DFT results

formula; space group; case; method; remark; lattice thermal conductivity at room temperature with defect scattering from the mass difference only [W m⁻¹ K⁻¹]
GaInZnO4; R3m; P replacing In (P_In), orientationally averaged, ordered configuration, 1×10²⁰ cm⁻³ defects in the +2 charge state, without scattering by free carriers; r²SCAN + T-matrix and Boltzmann transport; "this method missed its lab check on dopants that give free carriers; the real, disordered material conducts heat much less well"; 23.2
wurtzite AlN; P63mc; Re replacing Al (Re_Al), 1 × 10^20 defects per cm^3, each with charge +2 and 2 unpaired electrons, no scattering by free carriers, mean over crystal directions; PBEsol (partly with r²SCAN force constants) + T-matrix and Boltzmann transport; "the same calculation in r2SCAN missed its lab check on dopants that give free carriers; leaves out scattering by the defect's spin or reorientation"; 112